According to DFT-LDA, the (010) surface of TiAl2 (Pmmn) (5.6 Å film) (remark: doubtful: it includes the strain energy of another functional's geometry) has a surface energy per unit area of 1.83 J/m^2.

At the WC level, the (100) surface of Mo₂Co₃Si₄ (molybdenum cobalt silicide) (Imm2) (7.7-Å-thick slab) shows a D(E) averaged from about 0.2 eV below to about 0.2 eV above EF of 0.423 states/eV per atom.

At the HSE06 hybrid DFT level, Pd₈ON₁₅ (R3̄) (two solute atoms near each other) (remark: doubtful: it includes the strain energy of another functional's geometry) shows a pair association energy (negative favors association) of -0.551 eV.

According to HLE17, ordered Mg₀.₂₅Cd₀.₅Zn₀.₂₅S₀.₇₅Te₀.₂₅ (Pm) has an average electron effective mass of 0.24 m₀.

At the r2SCAN meta-GGA level, BaMgAsH (P3m1) shows a directionally averaged hole effective mass (harmonic mean) of 0.608 m₀.

According to HSE06 hybrid DFT, the (010) surface of Ca3Ga2Ge2 (Immm) (11.1 Å film) has an E_vac − EF of 3.58 eV.

At the r2SCAN meta-GGA level, the Rh-Pt-Au compound RhPt₆Au (P4/mmm) shows a D(E) averaged from about 0.4 eV below to about 0.4 eV above EF of 1.425 states/eV per atom.

According to DFT (PBEsol), a v_Mg[0] center in Mg-Y-Cu compound Mg₂YCu₉ (C2/m) (vs. pure elements, 36 atoms/cell) has a formation enthalpy of 2.03 eV.

At the rSCAN level, a v_Rh[0] center in Cr-Fe-Rh compound CrFe₄Rh (F4̄3m) (simulation box of 24 atoms) shows a D(E) averaged from about 0.4 eV below to about 0.4 eV above EF of 1.107 states/eV per atom, a spin polarization near the Fermi level of 11.71 %, a total magnetic moment per cell of 60.67 μB and a largest local magnetic moment (spin contribution) of 3.327 μB.

According to DFT (PBEsol), a v_Ag[0] center in Ca-Au-Ag compound Ca₂AuAg (Fm3̄m) (vs. pure elements, 32 atoms/cell) has a formation enthalpy of 0.52 eV.

According to GAM, the Y-Pt-Al compound YPt₂Al (P6₃/mmc) (remark: doubtful: it includes the strain energy of another functional's geometry) has an E_form of -0.75 eV atom⁻¹.

According to TM, the La-Pd-Ga compound LaPd₄Ga (Cmmm) (remark: doubtful: it includes the strain energy of another functional's geometry) has an E_form of -0.77 eV atom⁻¹.

According to DFT (PBEsol), the Mg-La-Co compound Mg₃La₄Co₂ (P2/m) has a D(E) averaged from about 0.4 eV below to about 0.4 eV above EF of 0.960 states/eV per atom.

At the HSE06 hybrid DFT level, a (101) film of TaCu (about 10 Å thick ({221} on the underlying cubic axes), with Al for the outermost Cu) shows a D(E) averaged from about 0.2 eV below to about 0.2 eV above EF of 0.627 states/eV per atom.

According to r2SCAN meta-GGA, a Zn_Mg[0] center (site 3 of 3) in ordered Mg₀.₃₇₅Zn₀.₆₂₅S₀.₆₂₅Se₀.₃₇₅ (P3m1) (simulation box of 48 atoms) has a mean outward NN displacement Δr around the defect of -0.081 angstrom and a max. displacement of host atoms of 0.083 angstrom.

According to r²SCAN+D3(BJ)-ATM, CuBO2 (I-42d) has a V/N of 8.0 Å^3/atom.